{"formula": "TiMoSe2Te2", "sg": "P3m1", "case": "S atom occupying a Se lattice site (S_Se) (site 4 of 4), 1 of 12 replaced", "xc": "AM05", "N(E) within ~0.4 eV of E_F [states/eV per atom]": 0.507}